NiAs-type BaO (P63/mmc); BEEF-vdW; Voigt–Reuss–Hill shear modulus: 27.49 GPa; aggregate Young's modulus Y (VRH): 72.33 GPa; elastic constant C11: 104.6 GPa; elastic constant C12: 57.17 GPa; elastic constant C13: 26.68 GPa; vs lab value: BaO (rock salt, Fm-3m): shear modulus = 36.7 GPa (280 K, adiabatic, Hill average of single-crystal constants, ultrasonic pulse)
MnFe3Co (#107); PET-OMat-S (machine-learned potential); Voigt–Reuss–Hill shear modulus: 86.15 GPa; aggregate Young's modulus Y (VRH): 212.7 GPa; elastic constant C11: 213.3 GPa; elastic constant C12: 94.71 GPa; elastic constant C13: 94.02 GPa; elastic constant C33: 210.8 GPa
GaAl4N5 (Imm2), on the lattice of InAl4N5; PBEsol; Voigt–Reuss–Hill shear modulus: 112.5 GPa; aggregate Young's modulus Y (VRH): 271.4 GPa; isotropic Poisson ratio (VRH): 0.206; polycrystalline longitudinal sound velocity: 9.152 km s⁻¹; transverse sound velocity v_t of the polycrystalline aggregate: 5.568 km s⁻¹
ordered HgSe0.125Te0.875 (#25); Stillinger-Weber (force field); Voigt–Reuss–Hill shear modulus: 14.81 GPa; aggregate Young's modulus Y (VRH): 39.88 GPa; isotropic Poisson ratio (VRH): 0.347; polycrystalline longitudinal sound velocity: 2.788 km s⁻¹; transverse sound velocity v_t of the polycrystalline aggregate: 1.351 km s⁻¹; Debye temperature (elastic): 141.0 K
Pb4Bi4Se5Te5 (Pm); GFN1-xTB (tight binding); Voigt–Reuss–Hill shear modulus: 19.96 GPa; aggregate Young's modulus Y (VRH): 53.55 GPa; isotropic Poisson ratio (VRH): 0.341
La2Au6Zn (#164); PET-MAD-S 1.6 (machine-learned potential); Voigt–Reuss–Hill shear modulus: 12.61 GPa; aggregate Young's modulus Y (VRH): 36.20 GPa; elastic constant C11: 107.0 GPa; elastic constant C12: 77.76 GPa; elastic constant C13: 88.32 GPa; elastic constant C33: 129.9 GPa
Cu6AuSn (#187); SevenNet-l3i5 (machine-learned potential); Voigt–Reuss–Hill shear modulus: 24.37 GPa; aggregate Young's modulus Y (VRH): 68.83 GPa; elastic constant C11: 154.5 GPa; elastic constant C12: 120.8 GPa; elastic constant C13: 109.7 GPa; elastic constant C33: 186.1 GPa
Si3As4 (P-43m); WC; Voigt–Reuss–Hill shear modulus: 41.78 GPa; aggregate Young's modulus Y (VRH): 103.5 GPa; elastic constant C11: 105.3 GPa; elastic constant C12: 46.61 GPa; elastic constant C44: 52.95 GPa